{"formula": "Si vacancy on Si-terminated fluorite CoSi2(311)", "case": "ideal cut, lowest-energy termination", "xc": "RPBE", "remark": "not checked against measurements; this ideal face wouldn't be stable in equilibrium", "effective formation energy, measured from the perfectly stoichiometric bulk crystal at 300 °C [eV]": 0.31}
{"formula": "Al", "sg": "Fm-3m", "case": "Ru-N pair (Ru on Al's site and interstitial N), 108-site supercell", "xc": "r2SCAN meta-GGA", "d(Ru–N) in the lowest-energy structure found [Å]": 4.29}
{"formula": "loss of one I atom from adsorbed AlClI to the Al/Ni-terminated NiAl(110) surface, leaving AlCl* and I*", "xc": "rev-vdW-DF2", "stretched Al-I bond length in the TS geometry (bond breaking) [Å]": 4.31, "magnitude of the imaginary vibrational wavenumber at the saddle point, slab kept rigid [cm^-1]": 55, "net charge on the adsorbate at the saddle point (Bader partitioning) [e]": 0.34, "ZPVE correction to the forward barrier height [eV]": -0.01}
{"formula": "electron-impact production of O⁺ from gaseous ReO with neutral Re and 2 free electrons in the final state", "xc": "ωB97M-V//ωB97X-D3(BJ)", "remark": "not checked against measurements; a ground state's spin is unsure; lacks the spin-orbit correction", "thermodynamic threshold (T = 0 K) [eV]": 18.56}
{"formula": "lone gold atom on a free-standing one-layer 1H-MoS2 membrane with a top-side S vacancy dimer", "xc": "RPBE on r2SCAN+rVV10 geometries", "remark": "not checked against measurements", "permeation barrier through the sheet from the upper side, relative to the adsorption site where the atom lands [eV]": 5.01, "ΔE‡ for upward passage through the sheet, relative to the landing site on the lower face [eV]": 3.42}
{"formula": "amorphous multicomponent oxide with In, Ga and Zn cations in a mole ratio of 2:1:1", "case": "In atom (bonded to 6 O; 2.69 Å from the defect) at an O vacancy (charge 0; the missing O was bonded to 2 In and 1 Ga; nearest metals In at 1.6 Å, In at 1.8 Å, In at 2.7 Å, Ga at 2.8 Å and Ga at 3.4 Å)", "xc": "r2SCAN meta-GGA", "remark": "such values missed their lab check, which had only other elements; a learned potential made the glass", "indium-115 quadrupolar coupling C_Q [MHz]": -131, "quadrupolar asymmetry parameter ηQ": 0.26}
{"formula": "a-Al2O3 slab with 7.2 surface OH per nm²", "case": "reaction Mo(C6H6)2 → Mo(C6H6)* + C6H6 at a full inhibitor layer of bis(dimethylamino)dimethylsilane (bound by SiMe2(NMe2)2 + H* → SiC4H12N* + C2H7N; 1.8 per nm²), 1.11 nm² cell", "xc": "optB88-vdW//r2SCAN+rVV10", "remark": "not checked against measurements; a structure isn't fully relaxed; from a constrained structure, not a true saddle; one patch of a glass that a learned potential made; the slab has a lower form", "ETS relative to the separated reactants [eV]": 0.81, "inhibitor-induced shift in transition-state energy (inhibited minus uninhibited surface, each at its best site) [eV]": 0.18}
{"formula": "a-SiO2 with 4.1 surface OH sites per nm²", "case": "band of the bend of OH bonded to Si (mixed with the Si-O stretch of OH bonded to Si; the higher in wavenumber of 2 such; one mode per cell) at the reacting site before the step O-H* + O-HfCl3* → (O)2HfCl2* + HCl (earlier: HfCl4 binds at O-H and loses Cl as HCl), 1.5 nm² cell", "xc": "r2SCAN+rVV10", "remark": "not checked against measurements; one small patch, and a learned potential made the glass", "infrared intensity per cell for polarization perpendicular to the surface [km/mol]": 16}
{"formula": "clean RuAl(110) surface after uptake of 16.0 N atoms/nm²", "case": "reaction NH3(g) → N(surface) + 3/2 H2(g), 1.00 nm² cell", "xc": "rev-vdW-DF2//r2SCAN+rVV10", "remark": "r2SCAN+rVV10 missed its lab check; a rebuilt layer, which a real surface needn't reach; r2SCAN+rVV10's magnetism here may be an artefact", "cumulative average reaction energy up to this coverage, starting from zero [eV]": 0.39}
{"formula": "Ta(NH3)Cp(CO) adsorbed on N-terminated ε-TaN(10-11)", "xc": "rev-vdW-DF2", "remark": "this method missed its lab check", "energy of formation from Ta(s), CH4(g), H2O(g), NH3(g) and H2(g) [eV]": 2.89}
{"formula": "amorphous Ga2O3", "case": "Ga atom (with a share of the trapped electrons; neighbours O at 1.87 and 1.91 Å; H at 1.66 Å; nearest metal Ga at 2.41 Å; 1.66 Å from the defect) at an O vacancy holding one H (charge -1; as H on metal; the missing O was bonded to 4 Ga; nearest metals Ga at 1.9 Å, Ga at 2.1 Å, Ga at 2.2 Å, Ga at 2.3 Å and Ga at 3.2 Å)", "xc": "HSE06 on r2SCAN geometries", "remark": "such values missed their lab check; a learned potential made the glass; metals trap two of the electrons, and in HSE06 such forms are almost never as stable as charge +1", "quadrupole interaction constant C_Q of the ⁷¹Ga nucleus [MHz]": -21.7, "quadrupolar asymmetry parameter ηQ": 0.84}
{"formula": "gas-phase reaction LiF → Li + F", "xc": "PBE0-D3(BJ)", "remark": "not checked against measurements", "reaction enthalpy for bond cleavage at 298 K [kJ mol⁻¹]": 544.7, "reaction entropy change at 298 K, 1 bar [J/(mol K)]": 97}
{"formula": "NO adsorbed on PtSi(011) with Si termination (axes b < a < c)", "case": "1.58 nm² cell", "xc": "rev-vdW-DF2", "remark": "not checked against measurements", "average binding energy per adsorbate at 0.6 per nm², with negative meaning bound [eV]": -1.42, "average binding energy per adsorbate at 2.5 per nm², with negative meaning bound [eV]": -1.45, "average binding energy per adsorbate at 3.8 per nm², with negative meaning bound [eV]": -1.43, "average binding energy per adsorbate at 5.1 per nm², with negative meaning bound [eV]": -1.44}
{"formula": "loss of one H atom from adsorbed CH3C(CH2)CH3 to the Al/Co-terminated CoAl(110) surface, leaving CH3C(CH)CH3* and H*", "xc": "r2SCAN+rVV10//rev-vdW-DF2", "remark": "the same calculation in rev-vdW-DF2 missed its lab check; the slab's lower magnetic state isn't used", "intrinsic activation energy of the surface step, from the adsorbed reactant [eV]": 0.34, "transition-state level on the energy profile, with the gas-phase reactant as zero [eV]": -1.13}
{"formula": "aqueous Si-C hydrolysis of low-k OSG (cluster model Si(OH)3-CH3)", "case": "3 further explicit waters, in pure water, associative path", "xc": "ωB97M-V/C-PCM//B3LYP-D4", "remark": "this method missed its lab check; in ωB97M-V/SMD it lies below a neighboring minimum, so is no barrier from that side", "free energy of activation from the separated reactants to the first transition state at 25 °C (Si–O bond formation with 2 hydrogen transfers) [kJ mol⁻¹]": 118.3}
{"formula": "boron monophosphide", "sg": "F-43m", "case": "Te replacing P at the coherent twin interface with (111) twin plane, a rotation twin, charge +1, relative to its site in the bulk on the polar fault's lower-energy side", "xc": "r2SCAN (VASP)", "remark": "not checked against measurements; uncertain by about 0.005 eV from the potential step across the fault", "E_seg (hexagonal stacking, 1.0 Å from the fault midplane toward the cation face) [eV]": -0.062, "E_site (cubic stacking, 1.6 Å from the fault midplane toward the anion face) [eV]": -0.008, "E_seg (cubic stacking, 3.6 Å from the fault midplane toward the cation face) [eV]": 0.051, "E_site (cubic stacking, 4.3 Å from the fault midplane toward the anion face) [eV]": -0.003, "E_site (cubic stacking, 6.9 Å from the fault midplane toward the anion face) [eV]": -0.001}